First-principles data

Crystal & Symmetry & System & Functional & Average volume per atom [A^3/atom] \\
\hline
LiLuScTaO6 & R3, #146 & - & r²SCAN & 11.8 \\
TiCu3P2 & Pmc21 & - & r2SCAN+rVV10 & 12.9 \\
Sr2MnGeO6 & Fm-3m, #225 & - & r²SCAN & 11.0 \\
ScSbF6 & Pnma, #62 & - & r2SCAN+rVV10 & 13.0 \\
Au5SbS4 & P1, #1 & - & r2SCAN+rVV10 & 22.6 \\
Mo5S16 & P1, #1 & - & r2SCAN+rVV10 & 22.0 \\
TlGaSe & C2/m, #12 & NSP calculation & r2SCAN+rVV10 & 28.2 \\
NbGe6 & Cmcm & - & r²SCAN & 20.2 \\
FeVF5 & P4_2/mnm, #136 & - & r2SCAN+U & 12.8 \\
Sc16IrZnGa6Al8 & Fm-3m & - & GGA-PBEsol & 18.2 \\
Ca2Si3S & P-3m1, #164 & - & r²SCAN & 22.2 \\
LaBiOSeS & P4/nmm & - & r²SCAN & 24.2 \\